crystal; symmetry; case; method; result; expt.
ReAs4; P-1, #2; -; r2SCAN meta-GGA; "ρ 8.27 g/cm^3; energy relative to competing phases 19 meV atom⁻¹; atomisation energy per atom 3.86 eV/atom"; -
NaTa3O8; C2/c, #15; -; r2SCAN meta-GGA; "ρ 7.92 g/cm^3; energy relative to competing phases -1 meV atom⁻¹; atomisation energy per atom 7.00 eV/atom"; -
eta-W4Ni2C; -; -; r2SCAN meta-GGA; "ρ 16.15 g/cm^3; energy relative to competing phases 2 meV atom⁻¹; atomisation energy per atom 7.04 eV/atom; density of states at the Fermi energy 0.53 per eV per atom"; -
Al2VO4; Imma, #74; -; r2SCAN+U; "ρ 4.17 g/cm^3; energy relative to competing phases 60 meV atom⁻¹"; -
Zr26AuP27; Fm-3m, #225; -; r2SCAN meta-GGA; "ρ 5.64 g/cm^3; energy relative to competing phases 69 meV atom⁻¹; atomisation energy per atom 5.93 eV/atom; density of states at the Fermi energy 0.43 per eV per atom"; -
In7GaV8O28; C2; -; r2SCAN+U; "ρ 4.97 g/cm^3; energy relative to competing phases 34 meV atom⁻¹"; -
LaAu3Si2; C2/m, #12; -; r2SCAN+rVV10; "ρ 11.18 g/cm^3; energy relative to competing phases 44 meV atom⁻¹; atomisation energy per atom 4.77 eV/atom; density of states at the Fermi energy 0.31 per eV per atom"; -
Pd6Al; R-3m, #166; -; r2SCAN meta-GGA; "ρ 10.66 g/cm^3; energy relative to competing phases 78 meV atom⁻¹; atomisation energy per atom 4.35 eV/atom; density of states at the Fermi energy 0.82 per eV per atom"; -
Sr2Sc2O5; Ima2, #46; -; r2SCAN+rVV10; "ρ 4.32 g/cm^3; energy relative to competing phases 45 meV atom⁻¹; atomisation energy per atom 6.47 eV/atom"; -
Y16CuW7O48; P1, #1; -; r2SCAN meta-GGA; "ρ 6.32 g/cm^3; energy relative to competing phases 56 meV atom⁻¹; atomisation energy per atom 6.78 eV/atom"; -
V3W2O12; Pbcn, #60; -; r2SCAN meta-GGA; "ρ 4.39 g/cm^3; energy relative to competing phases 66 meV atom⁻¹; atomisation energy per atom 6.19 eV/atom"; -
Bi3Sb; R3m; -; r2SCAN+rVV10; "ρ 9.06 g/cm^3; energy relative to competing phases 9 meV atom⁻¹; atomisation energy per atom 2.61 eV/atom; density of states at the Fermi energy 0.06 per eV per atom"; -
Mn6Fe7; Cm, #8; -; r2SCAN meta-GGA; "ρ 7.31 g/cm^3; atomisation energy per atom 3.72 eV/atom; density of states at the Fermi energy 0.739 per eV per atom"; -
Al2TeSe2; I41md; -; r2SCAN+rVV10; "ρ 4.00 g/cm^3; energy relative to competing phases -15 meV atom⁻¹; atomisation energy per atom 3.93 eV/atom"; -
CaNdBi; I4/mmm; -; r2SCAN+rVV10; "ρ 6.76 g/cm^3; energy relative to competing phases 31 meV atom⁻¹; density of states at the Fermi energy 0.64 per eV per atom"; -
CaBeO2; P3121; -; r2SCAN meta-GGA; "ρ 3.21 g/cm^3; energy relative to competing phases 33 meV atom⁻¹; atomisation energy per atom 5.96 eV/atom"; -
AgZn2InPo4; I-4, #82; ISPIN = 1; HSE06 hybrid DFT; ρ 7.14 g/cm^3; -
Nb7B4C4; Immm, #71; -; r2SCAN meta-GGA; "ρ 7.51 g/cm^3; energy relative to competing phases -5 meV atom⁻¹; atomisation energy per atom 7.42 eV/atom; density of states at the Fermi energy 0.19 per eV per atom"; -
ZrSb; P63/mmc; -; r2SCAN+rVV10; "ρ 7.00 g/cm^3; atomisation energy per atom 5.19 eV/atom; density of states at the Fermi energy 0.655 per eV per atom"; -
CaRu2B2C; I4/mmm; -; r2SCAN meta-GGA; "ρ 6.07 g/cm^3; atomisation energy per atom 5.94 eV/atom; density of states at the Fermi energy 0.586 per eV per atom"; -
Y6GaTe2S3; C2/m, #12; -; r2SCAN+rVV10; "ρ 5.41 g/cm^3; energy relative to competing phases 52 meV atom⁻¹; atomisation energy per atom 5.41 eV/atom; density of states at the Fermi energy 0.39 per eV per atom"; -
Ir3Zn; R-3m, #166; -; r2SCAN meta-GGA; "ρ 18.99 g/cm^3; energy relative to competing phases 54 meV atom⁻¹; atomisation energy per atom 5.78 eV/atom; density of states at the Fermi energy 0.87 per eV per atom"; -
Cu2MgSnTe4; I-42m; -; r2SCAN+rVV10; "ρ 5.49 g/cm^3; energy relative to competing phases 28 meV atom⁻¹; atomisation energy per atom 3.30 eV/atom"; -
Li2C2; Immm; -; r2SCAN+rVV10; "ρ 1.36 g/cm^3; energy relative to competing phases 21 meV atom⁻¹; atomisation energy per atom 4.73 eV/atom"; density = 1.3 g/cm³ (orthorhombic)